Q: What does PET-OMAD-S+D3(BJ) (machine-learned potential) give for SnTiI$_8$ (P2, no. 3)?
A: The incompressibility is 19 GPa.

Task: estimate the SevenNet-0 (machine-learned potential) result for Ba$_2$ZrNbO$_6$ (P4/mmm, no. 123).
Answer: incompressibility 149 GPa

Task: estimate the SevenNet-l3i5 (machine-learned potential) result for Tl$_3$AsO$_3$ (R3m, no. 160) (remark: doubtful: the cell is unstable against strain in DFT).
Answer: incompressibility 14 GPa

Task: estimate the WC result for Pb3SnO (Pm-3m).
Answer: incompressibility 63 GPa